According to HSE06 ΔSCF on r2SCAN geometries, an O atom (neighbours Zn at 1.95 Å (which has 3 O), Zn at 2.09 Å (3 O), In at 2.15 Å (5 O), In at 2.18 Å (5 O); 2.77 Å from the defect) at an O vacancy holding one H (charge -1; as H on metal; the missing O was bonded to 1 In and 3 Zn; nearest metals Zn at 1.7 Å, In at 2.0 Å, Zn at 2.3 Å, Zn at 3.1 Å and Zn at 3.2 Å) in low-density amorphous InGaZnO₄ (4.75 g/cm³) (remark: not checked against measurements; a learned potential made the glass; it may ionize in a larger cell; metals trap two of the electrons, and in HSE06 such forms are almost never as stable as charge +1; without the cell's charged background, about 0.2 eV higher per unit of positive charge) has an O 1s core-level binding energy shift relative to the O average in the defect-free film of 0.22 eV.